Simulation summary

r²SCAN+rVV10 run on LaBiOSe₂ [#129] finished: formation energy = -1.94 eV/atom
PET-OMAD, anharmonic (SCPH), on a structure that the potential relaxed and DFT didn't run on SrAs₂ [#14], temperature: 300 finished: lowest static frequency in the superlattice at 300 K by SCPH in a learned potential = -21 cm⁻¹, static frequency of the softest mode that doubles the cell at 300 K by SCPH in a learned potential = -10 cm⁻¹, static frequency of the lowest optical mode at Γ, if it's polar, at 300 K by SCPH in a learned potential = -21 cm⁻¹, anharmonicity σ, with zero-point motion, at 300 K by SCPH in a learned potential = 0.37, anharmonicity σ, without zero-point motion, at 300 K by SCPH in a learned potential = 0.37
r²SCAN run on Mg₃AlB₆O(011̄8) surface [#160] finished: surface energy = 1.96 J/m2
r²SCAN+rVV10 run on K₂Cu₃O₂Cl [#166] finished: volume = 18.0 Å³/atom
r²SCAN run on Ni₄SiTe₂ [#166] finished: volume = 17.0 Å³/atom
r²SCAN+rVV10 run on Tl₂Ag₂TeS [#11] finished: volume = 24.8 Å³/atom
r²SCAN run on Ba₄AgHgGeSb [#160] finished: volume = 35.3 Å³/atom
r²SCAN run on Hf₅TiN₅ [#12] finished: formation energy = -1.72 eV/atom